Computed values

r²SCAN gives the complex formed by a substitutional Bi impurity and a substitutional Si impurity in alpha-germanium (at the measured lattice, charge +1, atom: Ge with 3 Ge at 2.44 Å and 1 Bi at 2.69 Å, 2.7 Å from the defect) a ground-state Bader charge of Ge of -0.01 e and a change in Ge Bader charge relative to the perfect crystal of -0.01 e.